| crystal | case | theory | remark | biaxial strain of the α-In2Se3-type In2S3 layer [%] | ZrSe2 layer biaxial strain [%] |
|---|---|---|---|---|---|
| monolayer ZrSe2 on a polar monolayer of α-In2Se3-type In2S3 | 1×1 on 1×1 cells, the polar layer strained to fit | r2SCAN+rVV10 | not checked against measurements | -1.97 | 0.00 |